First-principles data

r2SCAN with HSE06 band edges gives LaIr2 on Ge(110) (remark: this method failed its lab check) an n-SBH of 0.39 eV and a p-SBH of 0.26 eV.
r2SCAN+rVV10 with HSE06 band edges gives P21212 Pd7Se4(010) on I41/amd TiO2(101) (remark: this method failed a lab check: a barrier's change between two metals on one substrate) an n-SBH of 0.24 eV and a p-SBH of 3.35 eV.
r2SCAN with HSE06 band edges predicts that Ho on SiGe(110) (remark: 4f levels left out) has an n-SBH of 0.56 eV and a p-SBH of 0.48 eV.
HSE06 predicts that the cubic cadmium selenide (100)/zinc telluride (100) heterojunction, fit 2 has a hole barrier from CdSe into ZnTe of -0.91 eV. Measurements on the interface of ZnTe with CdSe find a valence band offset of 0.64 eV (ZnTe's edge is the higher, film).
a dielectric-dependent hybrid + spin-orbit coupling predicts that the potassium tantalate/SrHfₓTi₁₋ₓO₃ (x = 0.5) interface on KTaO₃(001) (remark: this method failed a lab check: barrier for electrons) has an electron barrier from KTaO₃ into SrHf₀.₅Ti₀.₅O₃ of 0.850 eV.
r2SCAN with HSE06 band edges gives a nickel diarsenide contact to gallium arsenide (001) (remark: this method failed its lab check) an n-SBH of 0.81 eV and a p-SBH of 0.41 eV.
HSE06 + spin-orbit coupling gives In0.5Ga0.5As/In0.6875Ga0.3125P on InP(001) an electron barrier from In₀.₅Ga₀.₅As into In₀.₆₈₇₅Ga₀.₃₁₂₅P of 0.373 eV, a hole barrier from In₀.₅Ga₀.₅As into In₀.₆₈₇₅Ga₀.₃₁₂₅P of 0.304 eV, a calculated band gap Eg of In₀.₅Ga₀.₅As of 0.652 eV and a calculated band gap Eg of In₀.₆₈₇₅Ga₀.₃₁₂₅P of 1.329 eV.
r2SCAN+rVV10 predicts that NdHg(110)/dirhodium phosphide (110) has a work of interfacial separation of 3.26 J m⁻², a shortest film–substrate distance of 2.92 angstrom and a contact potential of -1.48 eV.
r2SCAN with HSE06 band edges gives a W₃Pd/a-ZrO₂ gate stack (remark: a learned potential made the glass; doubtful) a p-SBH of 3.796 eV.
r2SCAN+rVV10 with HSE06 band edges predicts that Pnma BaSi2O5(100) on P-421m BaS3(101) has a hole barrier from BaSi₂O₅ into BaS₃ of -2.14 eV and an electron barrier from BaS₃ into BaSi₂O₅ of 2.09 eV.
r2SCAN+rVV10 predicts that SrHg(111)/HgIn(01-12) has a work of interfacial separation of 1.45 J m⁻², a shortest film–substrate distance of 2.91 angstrom and a contact potential of -1.54 eV.
r2SCAN gives Be on H-terminated diamond(001) an interfacial energy of 1.96 J m⁻².
HSE06 + spin-orbit coupling gives AlAs0.375P0.625/In0.0625Al0.9375P on GaP(001) an electron barrier from AlAs₀.₃₇₅P₀.₆₂₅ into In₀.₀₆₂₅Al₀.₉₃₇₅P of 0.000 eV, a hole barrier from AlAs₀.₃₇₅P₀.₆₂₅ into In₀.₀₆₂₅Al₀.₉₃₇₅P of 0.245 eV, a calculated band gap Eg of AlAs₀.₃₇₅P₀.₆₂₅ of 1.904 eV and a calculated band gap Eg of In₀.₀₆₂₅Al₀.₉₃₇₅P of 2.150 eV.
r2SCAN+rVV10 with HSE06 band edges predicts that the molybdenum diselenide/germanium selenide vdW heterojunction (remark: this method failed a lab check: barrier for holes) has a hole barrier from GeSe into MoSe₂ of 0.577 eV.
r2SCAN+rVV10 gives RuAl(110) on CaWO4(001) (scheelite structure) a vertical distance across the interface of 1.74 angstrom.
r2SCAN+rVV10 predicts that Al(001) on Nb2C(01−11) (anti-CdI2 structure) (remark: this method failed its lab check) has a work of separation (WoS) of 3.12 J m⁻², a work of adhesion (limited to the metal's work of cohesion) of 2.39 J m⁻² and a Young's contact angle of 0 °.